First-principles data

The (010) surface of monoclinic InSn3Bi (space group P2_1/m) (6.0 Å slab) was studied in PBEsol+D3(BJ) (remark: doubtful: it includes the strain energy of another functional's geometry), where its E_surf equals 0.79 J/m2.